MgTi5Co6 (#71)
functional: r2SCAN meta-GGA
shear elastic modulus: 91.6 GPa
elastic modulus (E): 228 GPa
Poisson coefficient: 0.25
calculated density: 6.41 g/cc
K: 150 GPa
universal anisotropy factor A_U: 0.00